{"formula": "bare amorphous Al2O3", "case": "top Al atom (originally bonded to 3 O) carrying 3 Cl and 2 PMe3 (the surface has 3 H on its O atoms), 1.11 nm² cell", "xc": "r²SCAN+rVV10", "remark": "a state may be metastable; one patch of a glass that a learned potential made", "atomic charge of Al from Bader analysis [e]": 2.46, "total Bader charge of the ligands [e]": -2.43, "Δz of the Al atom (positive outward) [angstrom]": 2.14, "shortest Al–surface bond length [angstrom]": 1.84, "number of surface bonds retained by the Al atom": 1}
{"formula": "six-coordinate site of α-AlF₃(011̄2)", "case": "top Al atom (originally bonded to 6 F) carrying 2 dmae (the surface has 2 F fewer; dmae = 2-dimethylaminoethoxide), in-plane supercell area: 1.92 nm2", "xc": "r²SCAN+rVV10", "remark": "crowded by its periodic images", "atomic charge of Al from Bader analysis [e]": 2.64, "total Bader charge of the ligands [e]": -1.58, "Δz of the Al atom (positive outward) [angstrom]": -0.07, "shortest Al–surface bond length [angstrom]": 1.85, "number of surface bonds retained by the Al atom": 4}